First-principles data

At the r2SCAN meta-GGA level, BaCuO2 in Cmmm (uniaxial strain ∥ [010]: -0.8%) shows a volume per atom of 15.2 Å^3/atom.